First-principles data

r2SCAN predicts that As2 Sr1 Zn2 in I4/mmm has a bulk modulus divided by modulus of rigidity of 3.09, a speed of sound (longitudinal) of 3.79 km/s, a transverse sound velocity of 1.80 km/s, an average speed of sound of 2.03 km/s, a Debye temperature of 216 K and a theoretical minimum κL of 0.53 W/m·K.
r2SCAN predicts that Ag2 Al1 Pd8 in C2/m has a Pd 4d orbital occupancy per atom of 9.4, a centre of gravity of the occupied Pd 4d states with respect to the Fermi energy of -2.45 eV, an Ag 4d orbital occupancy per atom of 9.8, a centre of gravity of the occupied Ag 4d states with respect to the Fermi energy of -4.30 eV, an Al 3p orbital occupancy per atom of 1.9 and a centre of gravity of the occupied Al 3p states with respect to the Fermi energy of -3.88 eV.
r2SCAN shifted to the HSE06 gap predicts that K6 O7 Ti2 in P2₁/c has a static refractive index n(0) of 1.67, a high-frequency dielectric constant of 2.80, an index of refraction at 589 nm of 1.70, a birefringence Δn at long wavelengths of 0.038, a birefringence value (Δn) at λ = 589 nm of 0.040 and an Abbe value of 35.
r2SCAN+rVV10 predicts that Ag2 Cl6 Ru1 Tl1 in R3̄ has a VBM-referenced center of mass of the occupied Ru 4d partial DOS of -2.38 eV, a Cl 3p orbital occupancy per atom of 5.4 and a VBM-referenced center of mass of the occupied Cl 3p partial DOS of -3.53 eV.